Calculated properties

| Compound | System | Functional | Remark | ⁴⁷Ti quadrupolar coupling constant [MHz] |
|---|---|---|---|---|
| GaN | Ti substituting for Ga (TiGa), charge 0, spin 1/2, about Cs symmetry, nucleus: Ti with 4 N at 1.99 to 2.04 Å, part of the defect and with the most spin | PBEsol on HSE06 geometries | not checked against measurements | 27.5 |